Calculated properties

According to DD-RSH-CAM, the point defect Ba_La in hexagonal La2O3 in #164 has a distance from the Ba atom to its nearest neighbour, O (charge +2) of 2.46 Å, a displacement of the Ba atom from the lattice site (charge +2) of 0.19 Å, a distance from the Ba atom to its nearest neighbour, O (charge +1) of 2.51 Å, a displacement of the Ba atom from the lattice site (charge +1) of 0.21 Å, a distance from the Ba atom to its nearest neighbour, O (charge -1) of 2.54 Å and a displacement of the Ba atom from the lattice site (charge -1) of 0.09 Å.